Computed values

compound & case & method & ²⁷Al nuclear quadrupole coupling constant (NQCC) [MHz] & ∫(ρ↑ − ρ↓) dV over the atom's Voronoi cell [electrons] \\
\hline
quartz-type germanium(IV) oxide & Y substitutional on Ge neighboring an Al substitutional on Ge, charge -1, spin 1/2, about C1 symmetry, nucleus: Al with 4 O at 1.72 to 1.81 Å, part of the defect, 1.81 Å from the atom with the most spin & PBEsol on HSE06 geometries & 10.9 & -0.009 \\